cubic Hf6Ga2O [No. 225] by r2SCAN → K0 136 GPa
tetragonal Ba2TaNb4O9 [No. 123] by r2SCAN → K0 194 GPa
trigonal YIn5N6 [No. 157] by r2SCAN → K0 135 GPa
hexagonal ZrTaB4 [No. 191] by r2SCAN → K0 278 GPa
orthorhombic Al3Ti4Ta2NbO20 [No. 30] by r2SCAN → K0 227 GPa
trigonal Hf2Zr2C3Cl2 [No. 164] by r²SCAN+D4 → K0 75 GPa
tetragonal Y4ZrIr2Si [No. 140] by PBEsol → K0 87 GPa
hexagonal NaLi2C12 [No. 191] by r2SCAN → K0 158 GPa
tetragonal GeTe2 [No. 122] by r²SCAN+rVV10 → K0 16 GPa
SrZnOS [P63mc] by r2SCAN → K0 70 GPa
rhombohedral InS [No. 160] by r²SCAN+rVV10 → K0 31 GPa
trigonal HgBS [No. 164] by r²SCAN+rVV10 → K0 49 GPa
orthorhombic RbGaSb4 [No. 62] by r²SCAN+rVV10 → K0 26 GPa
cubic Mg6GeO8 [No. 225] by r2SCAN → K0 151 GPa
cubic Nb6PtAl [No. 200] by r2SCAN → K0 192 GPa
tetragonal MgRhIn [No. 107] by r2SCAN → K0 97 GPa
orthorhombic CuPt2AuO6 [No. 65] by r²SCAN+U → K0 178 GPa
triclinic Na3BiSb2Se6 [No. 2] by r2SCAN → K0 21 GPa
CuGa(CN)4 [P-43m] by r²SCAN+D4 → K0 68 GPa
tetragonal AlP [No. 136] by r²SCAN+rVV10 → K0 83 GPa; vs measured: AlP (F-43m): bulk modulus = 95 GPa
monoclinic BaPd5Sb4 [No. 12] by r2SCAN → K0 81 GPa
LaAgCd10 [I41/amd] by r2SCAN → K0 66 GPa
monoclinic TiRuO4 [No. 14] by r2SCAN → K0 245 GPa
triclinic Ti3Ta3N7 [No. 1] by PBEsol → K0 288 GPa